Within rev-vdW-DF2, the band of the antisymmetric Hf-O stretch of OH bonded to Hf (one mode per cell) at the reacting site before the step Hf-O-H* + Zr(NMe2)4 → Hf-O-Zr(NMe2)3* + HNMe2 (earlier: HfCl4 binds at O-H and loses Cl as HCl, then H2O replaces the grafted group's Cl with OH, releasing HCl (three times)) on (101) surface of α-cristobalite SiO<sub>2</sub> with 4.9 Q³ silanols/nm² (cell covering 1.6 square nanometres) (remark: not checked against measurements; less sure, as it couples to atoms that were held) is found to have a per-cell infrared absorption intensity for light polarized normal to the surface of 0.4 km/mol.